ordered Si2.5Ge0.5N4 (space group R-3m) by PBE -> atomic volume 9 Å³/atom